crystal  case  method  remark  ε∞ (mean)
Pca2₁ Hf0.5Zr0.5O2 with 9.38% Ge on the cation sites  unstressed, disorder represented by a single Zr15Hf14Ge3O64 quasirandom cell  r2SCAN+rVV10  not checked against measurements  4.82